Calculated properties

Q: What does r2SCAN give for TaAlCo4 (F-43m)?
A: The DOS near E<sub>F</sub> (about ±0.2 eV) is 1.179 states/eV per atom.

Task: estimate the r2SCAN result for AgInSe<sub>2</sub> (silver indium selenide) (R-3m) (+1.5% biaxial strain in the (11-20) plane, other dimensions held).
Answer: DOS near E<sub>F</sub> (about ±0.2 eV) 0.190 states/eV per atom, average band velocity magnitude at E<sub>F</sub> 3.230 10⁵ m/s, energy relative to the unstrained structure 4.353 meV per atom and average in-plane stress (σ<sub>xx</sub> + σ<sub>yy</sub>)/2 (tensile > 0) 1.961 GPa

Task: estimate the optB88-vdW result for Ti<sub>3</sub>HfCN<sub>3</sub> (P4/mmm).
Answer: DOS near E<sub>F</sub> (about ±0.2 eV) 0.397 states/eV per atom

Q: What does WC give for Rh<sub>3</sub>In (Pm-3m) (on the lattice of Pt3In)?
A: The DOS near E<sub>F</sub> (about ±0.2 eV) is 1.312 states/eV per atom and the average band velocity magnitude at E<sub>F</sub> is 2.675 10⁵ m/s.